Simulation summary

| Crystal | Symmetry | System | Method | Remark | Result | expt. |
|---|---|---|---|---|---|---|
| C3Si5 | Pmm2 | - | r²SCAN | - | density of states within about 0.2 eV of the Fermi energy 0.178 states/eV per atom | - |
| VHfTaSe6 | R3 | - | v2-sregTM | - | density of states within about 0.2 eV of the Fermi energy 0.412 states/eV per atom; spin polarisation of the electronic states near the Fermi level 69.51 %; maximum spin magnetic moment on a single atom 1.664 Bohr magnetons | - |
| ZrWS₃Se | Pm, No. 6 | - | r²SCAN+rVV10 | - | density of states within about 0.2 eV of the Fermi energy 0.540 states/eV per atom | - |
| Mn2Fe3Pt2Ni | Pmm2 | at 3 GPa | HSE06 | not the ground state; doubtful: it relaxed to a cell whose proportions differ from the given one's by over 8% | density of states within about 0.2 eV of the Fermi energy 0.228 states/eV per atom; spin polarisation of the electronic states near the Fermi level -9.76 %; maximum spin magnetic moment on a single atom 4.202 Bohr magnetons | - |
| SnGe5Pb2 | Pmm2 | -0.75% uniaxial strain along [001] | PBEsol | - | density of states within about 0.2 eV of the Fermi energy 0.141 states/eV per atom; strain-induced change in total energy 0.299 meV per atom; stress along the uniaxial loading direction (positive for tension) -0.333 GPa | - |
| MnTe₂ | R-3m, No. 166 | biaxially strained by -2.4% in the (0001) plane, cell otherwise fixed | r²SCAN+rVV10 | - | density of states within about 0.2 eV of the Fermi energy 0.404 states/eV per atom; spin polarisation of the electronic states near the Fermi level 64.71 %; maximum spin magnetic moment on a single atom 3.605 Bohr magnetons; strain-induced change in total energy 9.881 meV per atom; mean biaxial stress (tension positive) -2.512 GPa | unstrained MnTe2 (cubic, Pa-3): ordered moment 5 μB (for Mn, 4.2 K) |
| V₂CO | P6₃/mmc, No. 194 | applied [0001]–[1-100] shear of +2.4% | PBEsol | - | density of states within about 0.2 eV of the Fermi energy 0.618 states/eV per atom; strain-induced change in total energy 1.587 meV per atom; τ_shear 2.302 GPa | - |
| B2 CoGa | - | -1.5% (111) biaxial strain | WC | - | density of states within about 0.2 eV of the Fermi energy 0.690 states/eV per atom; mean Fermi speed 2.667 10⁵ m/s | - |
| YScCTe | P6₃mc, No. 186 | - | HSE06 | - | density of states within about 0.2 eV of the Fermi energy 0.106 states/eV per atom | - |
| D019 WCo3 | P63/mmc | -1.2% biaxial strain in the (0001) plane | HSEsol | - | density of states within about 0.2 eV of the Fermi energy 0.209 states/eV per atom; spin polarisation of the electronic states near the Fermi level -18.77 %; maximum spin magnetic moment on a single atom 1.103 Bohr magnetons | - |
| In₃Au₂P₅ | P4/mmm, No. 123 | - | HSE06 | - | density of states within about 0.2 eV of the Fermi energy 0.325 states/eV per atom | - |
| AgCo₈ | I4/mmm, No. 139 | - | LDA | - | density of states within about 0.2 eV of the Fermi energy 1.031 states/eV per atom; spin polarisation of the electronic states near the Fermi level -66.14 %; maximum spin magnetic moment on a single atom 1.600 Bohr magnetons | - |
| TiPt2S2Se4 | P3m1 | at 1.5 GPa | HSE06+D3(BJ) | - | density of states within about 0.2 eV of the Fermi energy 0.161 states/eV per atom | - |
| HfRh₅ | Cmmm, No. 65 | - | r²SCAN | - | density of states within about 0.2 eV of the Fermi energy 1.061 states/eV per atom | - |
| tetragonal Pt₂Si | - | biaxially strained by +3.6% in the (100) plane, cell otherwise fixed | r²SCAN+D3(BJ)-ATM+SOC | - | density of states within about 0.2 eV of the Fermi energy 0.261 states/eV per atom; mean Fermi speed 9.861 10⁵ m/s; strain-induced change in total energy 54.47 meV per atom; mean biaxial stress (tension positive) 14.36 GPa | - |
| Mg₇Ga | P-6m2, No. 187 | - | r²SCAN | - | density of states within about 0.2 eV of the Fermi energy 0.387 states/eV per atom; VRH shear modulus G 17.28 GPa; Young's modulus E in the Hill approximation 45.74 GPa; single-crystal elastic constant C11 62.85 GPa; single-crystal elastic constant C12 30.74 GPa; single-crystal elastic constant C13 34.19 GPa | - |
| CaNi₂Sb₂ | I4/mmm, No. 139 | cell parameters taken from SrNi₂Sb₂ | r²SCAN | - | density of states within about 0.2 eV of the Fermi energy 0.480 states/eV per atom | - |
| W₃Pt | Pm-3n, No. 223 | - | HSE06 | - | density of states within about 0.2 eV of the Fermi energy 0.763 states/eV per atom; VRH shear modulus G 97.52 GPa; Young's modulus E in the Hill approximation 266.0 GPa; single-crystal elastic constant C11 628.2 GPa; single-crystal elastic constant C12 174.6 GPa; single-crystal elastic constant C44 50.89 GPa | - |
| Ta₂Zn | Fmmm, No. 69 | - | HSE06 | - | density of states within about 0.2 eV of the Fermi energy 0.459 states/eV per atom; mean Fermi speed 6.286 10⁵ m/s | - |
| NaVS2 | R3m | -2% uniaxial strain along [11-20] | PBEsol | not the ground state | density of states within about 0.2 eV of the Fermi energy 0.928 states/eV per atom; mean Fermi speed 0.950 10⁵ m/s; spin polarisation of the electronic states near the Fermi level 96.95 %; maximum spin magnetic moment on a single atom 1.806 Bohr magnetons; strain-induced change in total energy -1.009 meV per atom; stress along the uniaxial loading direction (positive for tension) -0.326 GPa | - |
| Ti₂Si | I4/mcm, No. 140 | cell parameters taken from V₂Si | v2-sregTM | - | density of states within about 0.2 eV of the Fermi energy 0.464 states/eV per atom | - |
| MgCuSTe | P4/mmm | - | SCAN | - | density of states within about 0.2 eV of the Fermi energy 0.407 states/eV per atom; mean Fermi speed 4.870 10⁵ m/s | - |
| TiCoPtAl | F-43m, No. 216 | under uniaxial strain of +2.4% in the [001] direction | WC | - | density of states within about 0.2 eV of the Fermi energy 0.771 states/eV per atom; mean Fermi speed 2.480 10⁵ m/s; spin polarisation of the electronic states near the Fermi level -1.22 %; maximum spin magnetic moment on a single atom 1.064 Bohr magnetons; magnetocrystalline anisotropy energy (positive for an easy axis) -0.062 meV per atom; uniaxial magnetocrystalline anisotropy constant Ku (positive for easy axis) -0.722 MJ/m³ | - |
| Cr₃Al₄ | I4/mmm, No. 139 | -0.8% (001) biaxial strain | SCAN+rVV10 | - | density of states within about 0.2 eV of the Fermi energy 0.330 states/eV per atom; spin polarisation of the electronic states near the Fermi level -21.62 %; maximum spin magnetic moment on a single atom 2.199 Bohr magnetons | - |